Task: estimate the ωB97X-D3(BJ) result for the gas-phase conversion of PtH3F3 to PtH4F2 via protonolysis by H2 with release of HF.
Answer: length of the reacting H–H bond in the second reactant 0.76 angstrom and H-H Mayer bond order (reacting bond, second reactant) 1.00

Q: What does DFT (r2SCAN) give for Sn_Zr in monoclinic ZrO2 (net spin 0 μB at charge 0 and 1 μB at charge -1) (remark: one charge is never the lowest (negative U))?
A: The mass-weighted displacement ΔQ between charge states 0 and -1 is 1.66 amu^½ Å and the maximum ionic displacement between the 0 and -1 charge states is 0.16 angstrom.

Task: estimate the binary-encounter-Bethe (BEB) theory on G0W0 levels//ωB97X-D3(BJ) result for gaseous Ru(OMe)2 (name: dimethoxoruthenium) (remark: not checked against measurements).
Answer: peak value of the total electron ionisation cross-section Q_ion 16.4 Å² and electron energy at the peak of the ionisation cross section 80 eV

Q: What does optB88-vdW//rev-vdW-DF2 give for SiH adsorbed on the Si-terminated Mo3Si(110) surface pre-covered by 5.9 O nm⁻² (1.35 nm² cell) (remark: the same calculation in rev-vdW-DF2 missed its lab check on clean surfaces)?
A: The E_form using SiH4 gas and H2 gas as references is -0.38 eV.